{"compound": "amorphous HfO2 surface at a coverage of 6.7 OH per nm²", "system": "surface Hf atom (bonded to 6 O and H; 3.8 Å below the adsorbate-free surface's top heavy atom; one of 2 alike) beside intact adsorbed BH3, coverage 0.84 per nm²", "method": "HSE06 ΔSCF on r²SCAN+rVV10 geometries", "remark": "its lab check passed, but had no case like this; one small patch, and a learned potential made the glass; less sure for a transition metal in a compound", "core-level Hf 4f7/2 binding-energy shift (relative to the substrate's own line) [eV]": 0.01}